Calculated properties

Cu(111) on ZrO2(111) (baddeleyite structure)
functional: r2SCAN+rVV10
equilibrium interfacial distance d0: 1.61 angstrom

H in an interstitial site at the interface between MoSi2(001) and the Si(110) substrate, 1.59×10¹⁴ atoms/cm²
functional: DFT (r2SCAN)
remark: an idealized interface; this method failed its lab check
electron injection barrier at the contact: 0.52 eV
p-type Schottky barrier height: 0.26 eV

calcium magnesium nitride (0001)/indium nitride (0001)A
functional: r2SCAN+rVV10 with HSE06 band edges
valence band discontinuity ΔEv (positive if higher in CaMg2N2): 0.43 eV
conduction band discontinuity ΔEc (positive if higher in CaMg2N2): 3.05 eV

Pmc21 AlGaN2(010) [wurtzite (10-10)] on P2/c NiWO4(010)
functional: r2SCAN+rVV10
work of separation: 1.93 J m⁻²
shortest nearest-neighbour distance across the interface: 1.98 angstrom
potential step due to the interface dipole: 0.50 eV

lead metastannate/lead zirconate heterojunction, coherently strained to (001)-oriented NdScO3
functional: a dielectric-dependent hybrid + SOC
remark: this method failed a lab check: barrier for electrons
conduction band discontinuity ΔEc (positive if higher in PbZrO3): 0.550 eV

film of dinickel silicide (001) on aluminum fluoride (01-12)
functional: r2SCAN+rVV10 with HSE06 band edges
remark: this method failed a lab check: a barrier's change between two metals on one substrate
Schottky barrier Φn: 2.96 eV
Schottky barrier Φp: 7.79 eV

indium sulfide (001)/magnesium sulfide (100)
functional: r2SCAN+rVV10 with HSE06 band edges
valence band discontinuity ΔEv (positive if higher in In2S3): -0.19 eV
conduction band discontinuity ΔEc (positive if higher in In2S3): -2.09 eV

I-42d MgGeP2(110) on I-42d AgAlSe2(110), fit 2
functional: hybrid DFT (HSE06)
remark: this method missed its lab check
valence band discontinuity ΔEv (positive if higher in MgGeP2): 0.35 eV
conduction band discontinuity ΔEc (positive if higher in MgGeP2): 0.12 eV

film of dimolybdenum nitride (100) on boron suboxide (10-11)
functional: r2SCAN+rVV10
remark: this method failed a lab check: work of separation
work of separation: 3.39 J m⁻²

palladium(110)/monolayer WSSe (S side down) contact
functional: r2SCAN+rVV10 with HSE06 band edges
remark: this method failed a lab check: a barrier's change between two contacts, against spectra
Schottky barrier Φn: 0.892 eV
Schottky barrier Φp: 1.038 eV

a-Zn0.6Sc0.4O1.2 on top of gallium nitride
functional: r2SCAN with hybrid band edges
remark: a learned potential made the glass; this method failed a lab check: barrier for electrons
conduction band discontinuity (Zn0.6Sc0.4O1.2 minus GaN): 0.457 eV

cesium hydride (100)/calcium orthostannate (101)
functional: r2SCAN+rVV10 with HSE06 band edges
valence band discontinuity ΔEv (positive if higher in CsH): 1.27 eV
conduction band discontinuity ΔEc (positive if higher in CsH): 0.01 eV

film of cobalt distannide (110) on lutetium monosulfide (100)
functional: r2SCAN+rVV10
work of separation: 1.47 J m⁻²
shortest nearest-neighbour distance across the interface: 2.56 angstrom
work function difference (CoSn2 minus LuS): 2.09 eV

film of tetragonal molybdenum dioxide (101) on niobium diantimonide (20-1)
functional: r2SCAN+rVV10
work of separation: 1.18 J m⁻²
shortest nearest-neighbour distance across the interface: 2.04 angstrom

Sr0.5Ca0.5Hf0.5Sn0.5O3/LaGaxSc1−xO3 (x = 0.25) heterojunction, coherently strained to (001)-oriented LaGa0.25Sc0.75O3
functional: a dielectric-dependent hybrid + SOC
valence band discontinuity ΔEv (positive if higher in Sr0.5Ca0.5Hf0.5Sn0.5O3): -0.695 eV
theoretical energy gap of Sr0.5Ca0.5Hf0.5Sn0.5O3: 6.803 eV
theoretical energy gap of LaGa0.25Sc0.75O3: 6.390 eV

a-Al0.6P0.4O1.16N0.5 on top of gallium nitride
functional: r2SCAN with hybrid band edges
remark: a learned potential made the glass
valence band discontinuity (barrier for holes from GaN into Al0.6P0.4O1.16N0.5): 0.273 eV